DFT results

Task: estimate the binary-encounter-Bethe (BEB) theory on Hartree-Fock orbitals with an ωB97M-V threshold result for gaseous BH2(NCO) (name: (isocyanato)borane) (remark: not checked against measurements).
Answer: maximum of the total ionization cross section σ$_{ion}$(E) for electron collisions 6.42 Å² and position of the maximum in the electron ionisation cross-section 86 eV

Q: What does ωB97M-V//r²SCAN+rVV10 with a CCSD(T) cluster correction give for the reaction CH3(g) + H* → CH4(g) (abstraction by a radical) at a surface C atom on H-covered diamond(001)-2×1 (1.01 nm² cell) (remark: not checked against measurements)?
A: The adsorption energy before reaction (negative if bound) is -0.13 eV, the ΔE$_{rxn}$ from the separated reactants to the separated products is -0.01 eV, the product-complex energy relative to the separated reactants (products adsorbed, not yet desorbed) is -0.17 eV and the desorption energy of the gaseous product is 0.16 eV.

Task: estimate the DFT (r2SCAN) result for a Ga atom (neighbours O at 1.82, 1.88 and 1.88 Å; nearest metal Ga at 3.15 Å; 1.83 Å from the defect) with the most spin in its sphere at an O vacancy (charge +1; the missing O was bonded to 3 Ga; nearest metals Ga at 1.8 Å, Ga at 1.9 Å, Ga at 2.2 Å, Ga at 3.4 Å and Ga at 3.5 Å) in amorphous Ga2O3 (remark: not checked against measurements; a learned potential made the glass; this method's Ga and In couplings were 30 to 70% too small in two measured radicals; the isotropic part lacks core polarization; this form is never the stable one in HSE06).
Answer: Ga-69 isotropic HFCC 2505 MHz, ⁶⁹Ga principal HFCC (smallest in magnitude) 2429 MHz, principal ⁶⁹Ga HFCC (middle in magnitude) 2430 MHz and largest-magnitude principal value of the ⁶⁹Ga hyperfine tensor 2657 MHz

Q: What does DD-RSH-CAM give for Al-site Zr in Al$_7$GaN$_8$ [Cm] (an ordered alloy, on the 4b site with 4 N neighbours at a mean 1.89 Å) (remark: less sure for a partly filled d or f shell; a charge may not be stable; a lower state may be missing; this method missed its lab check)?
A: The trap level E$_t$ − E$_v$ (1-/2-) is 5.87 eV and the trap depth E$_c$ − E$_t$ (1-/2-) is 0.12 eV.

Task: estimate the rev-vdW-DF2 result for N(ads) on the Ru (0001) facet (1.7 N atoms/nm², most stable site).
Answer: N height above the topmost atoms of the clean surface 1.06 angstrom, shortest N–Ru distance 1.92 angstrom and N Bader charge -0.83 e

Task: estimate the r²SCAN+rVV10 result for SiH4 adsorbed on bare amorphous InGaZnO4 (coverage 0.86 per nm², intact) (remark: not checked against measurements; one small patch, and a learned potential made the glass; at best metastable, as a reacted form is lower in r2SCAN+rVV10).
Answer: E$_{ads}$ (negative for stable adsorption) -0.62 eV

Q: What does transition-state theory on rev-vdW-DF2 on r²SCAN+rVV10 geometries give for one Kr atom in amorphous phase of Si$_3$N$_4$ (remark: not checked against measurements; a learned potential made the glass; uncertain by an order of magnitude or more; a real film may be far more permeable; in some cells a lower path may be missing)?
A: The median log10 gas permeability over 5 cells (mol·m⁻¹·s⁻¹·Pa⁻¹, dilute limit, 25 °C) is -161.4, the median log10 gas permeability over 5 cells (mol·m⁻¹·s⁻¹·Pa⁻¹, dilute limit, 200 °C) is -107.2, the median log10 gas permeability over 5 cells (mol·m⁻¹·s⁻¹·Pa⁻¹, dilute limit, 400 °C) is -79.8 and the median log10 gas permeability over 5 cells (mol·m⁻¹·s⁻¹·Pa⁻¹, dilute limit, 900 °C) is -52.1.

Task: estimate the PBEsol on r²SCAN+rVV10 geometries result for polar orthorhombic Pca2₁ HfO$_2$ with La on an Hf site paired with a vacant O site at the 180° domain wall on (010) (with the tetragonal pattern kept and the polar layers in register, charge +1, defect at (0, 0, 0) and (0.25, -0.25, 0.25) of the non-polar parent's cell, 3-fold O site, one defect per 53 Å² of wall, wall moving with oxygen staying in its cation tetrahedron) (remark: not checked against measurements).
Answer: barrier to domain-wall motion in the defect-free reference, same wall area 0.234 eV

Task: estimate the RPBE//rev-vdW-DF2 result for the reaction Rh(acac)(CO)2* + H* → Rh(CO)2* + Hacac* on Si-terminated MnP-type RhSi(011) (axes b < a < c) (Hacac: acetylacetone (enol), acac: acetylacetonate) (remark: only an estimate, as no saddle converged).
Answer: activation energy relative to the separately adsorbed reactants 0.69 eV

Task: estimate the RPBE ΔSCF on r²SCAN+rVV10 geometries result for a C atom (in C2H6ClSi; bonded to 3 H and Si; one of 2 alike) of reacted SiMe2Cl2 (split into C2H6ClSi (on Cu) and Cl (on Cu)) on pristine copper (111) substrate (coverage 1.14 per nm²) (remark: not checked against measurements; other products may be lower).
Answer: core-level C 1s binding-energy shift (relative to C bonded to 3 H and Si in gaseous SiMe2Cl2, after adding the adsorbate-free surface's work function) -2.14 eV

Q: What does hybrid DFT (HSE06) give for Sc/F co-substituted tetragonal ZrO$_2$ of space group P42/nmc, with Sc on 12.5% of cation sites and F on 6.25% of anion sites (stress-free, one quasi-random Zr28Sc4O60F4 cell) (remark: not checked against measurements; the tetragonal cell is distorted, and is tetragonal only on average)?
A: The calculated band gap E$_g$ (counting any defect levels) is 5.8 eV.

Task: estimate the DFT (r2SCAN) result for O-site F in sinoite (disilicon dinitride oxide) (charge +1, Cs symmetry, atom: the defect's F, with 2 Si as neighbours).
Answer: ω$_E$ (stiffest axis, all other atoms clamped) 462 1/cm, second-highest vibrational wavenumber from the single-atom partial Hessian (all other atoms frozen) 272 1/cm and ν̃_E (softest axis, all other atoms fixed) 233 1/cm

Task: estimate the hybrid DFT (HSE06) result for Ga-site W in 3C-gallium phosphide (in its lowest form at each charge) (remark: not checked against measurements).
Answer: relaxation volume in charge state 0 2.3 Å³, biaxial strain coefficient of the defect formation energy ((001) plane, tensile positive), lowest value over all orientations, charge state 0 -23 meV/%, maximum dE_f/dε over defect orientations for biaxial tensile strain in the (001) plane, charge state 0 3 meV/%, strain derivative of the defect formation energy for uniaxial stress along [110] (tensile strain positive), charge state 0, minimum over defect orientations -11 meV/% and maximum ∂E$_{form}$/∂ε over orientations, uniaxial tension along [110] with lateral relaxation, charge state 0 2 meV/%

Task: estimate the PBEsol ΔSCF on r²SCAN+rVV10 geometries result for a P atom (bonded to 3 H, and to Ti of the surface) of intact adsorbed PH3 on bare TiN(100) (coverage 0.86 per nm²) (remark: its lab check passed, but had no case like this).
Answer: P 2p3/2 binding energy (referenced to the Fermi level, calibrated to one measured line) 131.69 eV

Q: What does r²SCAN + a Boltzmann size-effect model give for Mg [Im-3m] ((001) top surface, current along [100], single crystal with fully diffuse surfaces) (remark: not checked against measurements; the phonons aren't converged; the lattice has imaginary phonons at 295 K in one or more functionals)?
A: The ρ(295 K) of a square wire, w = h = 5 nm is 21.6 μΩ·cm, the ρ(295 K) of a square wire, w = h = 10 nm is 14.4 μΩ·cm and the ρ(295 K) of a square wire, w = h = 20 nm is 10.4 μΩ·cm.

Q: What does RPBE//r²SCAN+rVV10 give for the reaction SiH2CH3* + H* → SiH2* + CH4(g) (elimination from an adsorbed fragment; the group's CH3 leaves with the other site's H) at two bonded surface atoms (Ge-SiH2CH3 and Ge-H) on otherwise H-terminated Si(110) (1.25 nm² cell) (remark: not checked against measurements; the path's product lies well above the lowest)?
A: The energy of the separated products relative to the initial state is 1.26 eV, the reaction energy (to the adsorbed products, before desorption) is 1.35 eV and the desorption energy of the gas-phase product is -0.09 eV.

Task: estimate the harmonic transition-state theory on r²SCAN+rVV10//rev-vdW-DF2 result for the reaction CHNH2* → NH2* + CH* on Pt(111) (remark: the same calculation in rev-vdW-DF2 missed its lab check on barriers).
Answer: log10 of the rate constant of the forward reaction in s⁻¹ at 200 °C 0.3, log10 of the rate constant of the forward reaction in s⁻¹ at 300 °C 2.7, log10 of the rate constant of the forward reaction in s⁻¹ at 400 °C 4.4 and log10(k$_{rev}$/s⁻¹) at 300 °C, per site at unit coverages 0.5

Q: What does DFT (r2SCAN) give for substitutional Ir in tantalum (Ta) [Im$\bar{3}$m] (remark: the same calculation in PBEsol missed its lab check)?
A: The elastic dipole P, with P$_{ij}$ = P δ$_{ij}$ (positive for expansion of the host) is -7.0 eV.

Q: What does DFT (r2SCAN) give for an In atom (bonded to 5 O; 3.84 Å from the defect) at an O vacancy (charge +2; the missing O was bonded to 3 In and 1 Zn; nearest metals In at 2.1 Å, Zn at 2.5 Å, In at 2.6 Å, In at 2.6 Å and In at 3.5 Å) in amorphous In-Zn oxide (In:Zn = 1:1) (remark: such values missed their lab check, which had only other elements; a learned potential made the glass; includes a lasting rearrangement of the glass)?
A: The quadrupole coupling constant C_Q of ¹¹⁵In is -461 MHz and the η$_Q$ is 0.48.

Task: estimate the PBE0-D3(BJ) result for the gas-phase reaction Al(C2H5)2Cl → AlH(C2H5)Cl + C2H4.
Answer: TS imaginary mode frequency (absolute value) 640 1/cm, C-H bond length in the transition state (breaking bond) 1.746 angstrom, Al-C bond length in the transition state (breaking bond) 2.122 angstrom and Al···H distance in the TS geometry (bond making) 1.662 angstrom

Q: What does DFT (r2SCAN) give for an O atom (bonded to 3 Ga; 2.61 Å from the defect) at an O vacancy holding one H (charge -1; as H on metal; the missing O was bonded to 2 Ga and 1 Zn; nearest metals Ga at 1.2 Å, Ga at 1.8 Å, Zn at 2.5 Å, Ga at 3.3 Å and Ga at 3.3 Å) in a-GaZnO (Ga:Zn = 5:1) (remark: not checked against measurements; a learned potential made the glass; metals trap two of the electrons, and in HSE06 such forms are almost never as stable as charge +1; without the cell's charged background, about 0.2 eV higher per unit of positive charge; with the core hole its sign may differ)?
A: The initial-state O 1s core-level binding energy shift relative to the O average in the defect-free film is 0.50 eV and the O 1s binding energy shift in the initial-state approximation, relative to the same atom without the defect is 0.07 eV.

Task: estimate the r²SCAN+rVV10 result for an S atom (in C4H9S; bonded to C, and to 2 Ru of the surface) of reacted BuSH (split into C4H9S (on Ru) and H (on Ru)) on bare RuAl(110) surface (coverage 1.00 per nm²) (remark: other products may be lower).
Answer: interatomic distance between bonded S and C atoms 1.86 angstrom, shortest S–Ru bond length to the surface 2.30 angstrom, longest S–Ru bond length to the surface 2.32 angstrom and z − z(top heavy atom of the adsorbate-free surface) 1.9 angstrom

Task: estimate the HISS result for an extra hydrogen atom in an interstitial position near the Al$_2$O$_3$/SiC(0001) boundary (4H polytype) (4.9 Å into the amorphous Al2O3 from interface 1, the Si face, (0001), of 4H-SiC against Al2O3, bonded to 1 O at charge +1, bonded to 2 Al at charge -1) (remark: one site in one model; its depth differs with its charge; the same calculation in HSE06 missed its lab check).
Answer: Fermi level above the 4H-SiC VBM at which charge states +1 and -1 have equal formation energy 2.19 eV

Q: What does r²SCAN+rVV10 give for a free-standing (110) film of 5 cation layers cut from polar orthorhombic (Pca21) Hf0.5Zr0.5O2 (polar axis c, Hf and Zr in alternate planes, bare) (remark: not checked against measurements)?
A: The surface energy σ (mean of both faces) is 2.1 J/m2, the total energy relative to the bulk m-phase (P21/c) is 994.2 meV per cation, the parent bulk phase energy with the monoclinic (P21/c) bulk set to zero is 39.3 meV per cation and the abs. face-to-face vacuum-level offset is 0.27 eV.

Task: estimate the rev-vdW-DF2 result for Hf in place of one Mo atom 0.7 Å below the stepped Mo(321) surface (remark: this method missed its lab check on pure metals).
Answer: substitution energy E$_{sub}$ (Hf on the Mo site, elemental solid reference states) -1.01 eV and energy of segregation from the corresponding site 4.0 Å deep to this site (negative if favorable) -0.55 eV

Task: estimate the transition-state theory with Eckart tunneling on r²SCAN-D4//ωB97X-D3(BJ) result for the metathesis reaction GeCl$_4$ + Zn(C$_2$H$_5$)$_2$ → GeCl$_3$CH$_2$CH$_3$ + Zn(C$_2$H$_5$)Cl in the gas phase (remark: not checked against measurements).
Answer: common logarithm of the high-pressure limiting rate coefficient in cm³ molecule⁻¹ s⁻¹ at 100 °C -23.4, common logarithm of the high-pressure limiting rate coefficient in cm³ molecule⁻¹ s⁻¹ at 200 °C -21.7, common logarithm of the high-pressure limiting rate coefficient in cm³ molecule⁻¹ s⁻¹ at 300 °C -20.6 and common logarithm of the high-pressure limiting rate coefficient in cm³ molecule⁻¹ s⁻¹ at 400 °C -19.8

Q: What does r²SCAN-D4//ωB97X-D3(BJ) give for the gas-phase dissociative ionization e⁻ + AlMe2I → AlMe2 + I⁺ + 2 e⁻ (remark: not checked against measurements)?
A: The 0 K thermochemical threshold energy is 14.08 eV.

Task: estimate the DD-RSH-CAM result for As-site Hf in alpha-arsenic telluride [C2/m] (on the 4i site with 6 Te neighbours at a mean 2.87 Å).
Answer: d$_{NN}$(Hf–Te) at q = +1 2.83 angstrom and Δr(Hf) from the lattice site, q = +1 0.21 angstrom

Task: estimate the PBE0-D3(BJ) result for the gas-phase reaction CH2CHOH → C2H2 + H2O (remark: not checked against measurements).
Answer: heat of reaction, ΔH, at 298 K 147.1 kJ/mol and reaction entropy at 298 K and 1 bar 133 J/(mol K)

Q: What does DFT (r2SCAN) give for the C11b-MoSi$_2$(110)/O (7.1 nm⁻²)/C11b-MoSi$_2$(110) stack (listed from the bottom up, close-packed rows parallel) (remark: an idealized interface; a lower structure may exist)?
A: The average Bader charge of O atoms in the interlayer is -1.70 e, the nearest-neighbor O-Si distance (shortest) is 1.59 angstrom and the nearest-neighbor O-Mo distance (shortest) is 2.11 angstrom.

Task: estimate the ωB97M-V/C-PCM//B3LYP-D4 with no outer waters and a literature proton hydration energy result for the aqueous equilibrium [VOCl(H2O)4]⁺ ⇌ [VOCl(OH)(H2O)2] + H2O + H⁺ (remark: the same calculation in ωB97M-V/SMD missed its lab check).
Answer: pKa (25 °C) -1.7

Task: estimate the ωB97M-V/SMD//B3LYP-D4 with 12 explicit outer waters result for H$_2$NSO$_3$⁻(aq) (singlet; ligand, in any protonation state: sulfamate).
Answer: ⟨Σq_IAO⟩ of the outer waters -0.25 e